Computed values

| Formula | Symmetry | Case | Method | Calculated largest Eg near the Fermi energy [eV] | Maximum local spin moment [μB] |
|---|---|---|---|---|---|
| ZrSnSe4 | P-3m1 | In on the Sn site, 1 of 4 replaced | HSE | 0.785 | 0.125 |